First-principles data

CdSiAsP (I212121) by HSE06+SOC -> undoped carriers of each sign (900 K) 5.3e+14 per cm³
LaRhC2 (P41) by HSE06+SOC -> undoped carriers of each sign (300 K) 1.4e+18 per cm³, undoped carriers of each sign (600 K) 2.5e+19 per cm³, undoped carriers of each sign (900 K) 8.2e+19 per cm³